{"formula": "MgAlB4", "sg": "Immm", "case": "(100) surface, 9.1 Å film", "xc": "r2SCAN", "surface formation energy [J m⁻²]": 2.67}
{"formula": "(11-20)-oriented CuPt-ordered GaInSb2 surface", "case": "thickness t = 4.5 Å", "xc": "PET-OMat-S+D3(BJ) (machine-learned potential)", "surface formation energy [J m⁻²]": 0.50}
{"formula": "fluorite-type PtSn2", "sg": "Fm-3m", "case": "(111) surface, 15.1 Å film", "xc": "PBEsol", "remark": "doubtful: it includes the strain energy of another functional's geometry", "surface formation energy [J m⁻²]": 0.63}
{"formula": "(100)-oriented Al4CuZn surface", "sg": "I422, tetragonal", "case": "thickness t = 12.2 Å", "xc": "PBEsol", "surface formation energy [J m⁻²]": 1.21}
{"formula": "K3P", "sg": "P63/mmc", "case": "(0001) surface, 5.1 Å film", "xc": "PW91", "remark": "doubtful: it includes the strain energy of another functional's geometry", "surface formation energy [J m⁻²]": 0.21}
{"formula": "(110)-oriented BaFe2S3 surface", "sg": "Cmcm, orthorhombic", "case": "thickness t = 20.3 Å", "xc": "MACE-MPA-0 (machine-learned potential)", "surface formation energy [J m⁻²]": 0.31}
{"formula": "(11-20)-oriented LaNi2Si surface", "sg": "R-3m, rhombohedral", "case": "thickness t = 8.0 Å", "xc": "PBEsol", "surface formation energy [J m⁻²]": 1.62}
{"formula": "(11-20)-oriented Al3As3GaP surface", "sg": "R3m, rhombohedral", "case": "thickness t = 10.0 Å", "xc": "PBE", "surface formation energy [J m⁻²]": 0.70}
{"formula": "(11-20)-oriented CoFeNi surface", "sg": "P3m1, trigonal", "case": "thickness t = 6.1 Å", "xc": "LDA", "remark": "doubtful: it includes the strain energy of another functional's geometry", "surface formation energy [J m⁻²]": 3.25}
{"formula": "titanium monosilicide (TiSi)", "sg": "Cmmm, orthorhombic", "case": "(010) surface, thickness t = 12.4 Å", "xc": "PBE", "remark": "doubtful: it includes the strain energy of another functional's geometry", "surface formation energy [J m⁻²]": 1.18}
{"formula": "(001)-oriented B6Mg2Mn surface", "sg": "C2/m, monoclinic", "case": "thickness t = 6.2 Å", "xc": "PBE", "surface formation energy [J m⁻²]": 1.79}
{"formula": "(001)-oriented α-cristobalite silicon(IV) oxide surface", "case": "thickness t = 7.0 Å", "xc": "PBEsol", "surface formation energy [J m⁻²]": 2.05, "measured": "SiO2 (phase not stated): mean surface energy = 0.287 J/m² (surface free energy in vacuo)"}
{"formula": "HfWN2", "sg": "P-6m2", "case": "(11-20) surface, 8.8 Å film", "xc": "PBEsol", "remark": "doubtful: it includes the strain energy of another functional's geometry", "surface formation energy [J m⁻²]": 2.66}
{"formula": "CaF2", "sg": "Fm-3m", "case": "(111) surface, 15.6 Å film", "xc": "r2SCAN", "remark": "doubtful: it includes the strain energy of another functional's geometry", "surface formation energy [J m⁻²]": 0.48, "measured": "surface energy = 0.45 J/m² (single crystal, (111) face, low temperature, cleavage)"}
{"formula": "(010)-oriented MnP-type nickel monogermanide surface", "case": "thickness t = 3.4 Å", "xc": "PBE", "remark": "doubtful: it includes the strain energy of another functional's geometry", "surface formation energy [J m⁻²]": 1.09}
{"formula": "(11-20)-oriented ScY surface", "sg": "P-6m2, hexagonal", "case": "thickness t = 10.3 Å", "xc": "PBEsol", "surface formation energy [J m⁻²]": 1.18}
{"formula": "(10-10)-oriented hcp aluminium surface", "sg": "P6_3/mmc, hexagonal", "case": "thickness t = 14.8 Å", "xc": "PW91", "remark": "doubtful: it includes the strain energy of another functional's geometry", "surface formation energy [J m⁻²]": 0.80, "measured": "Al (Fm-3m): mean surface energy = 1.08 J/m² (at the melting point)"}
{"formula": "(001)-oriented As2CoNi surface", "sg": "Pnnm, orthorhombic", "case": "thickness t = 12.7 Å", "xc": "PBEsol", "surface formation energy [J m⁻²]": 1.45}
{"formula": "(100)-oriented CHf4N surface", "sg": "Cmmm, orthorhombic", "case": "thickness t = 11.3 Å", "xc": "PBEsol", "surface formation energy [J m⁻²]": 2.61}
{"formula": "B20 RuGe", "sg": "P213", "case": "(001) surface, 7.2 Å film", "xc": "LAK", "remark": "doubtful: it includes the strain energy of another functional's geometry", "surface formation energy [J m⁻²]": 1.48}
{"formula": "(110)-oriented Al2CuNi surface", "sg": "P4/mmm, tetragonal", "case": "thickness t = 8.2 Å", "xc": "PBE", "surface formation energy [J m⁻²]": 1.29}
{"formula": "(110)-oriented fcc thorium surface", "case": "thickness t = 7.0 Å", "xc": "PET-OMat-S (machine-learned potential)", "surface formation energy [J m⁻²]": 1.15}
{"formula": "In2PAs", "sg": "Pmn21", "case": "(100) surface, 6.4 Å film", "xc": "PBE", "surface formation energy [J m⁻²]": 0.55}
{"formula": "diindium pentatelluride (In2Te5)", "sg": "I4/m, tetragonal", "case": "(100) surface, thickness t = 4.0 Å", "xc": "PET-OMat-S (machine-learned potential)", "surface formation energy [J m⁻²]": 0.25}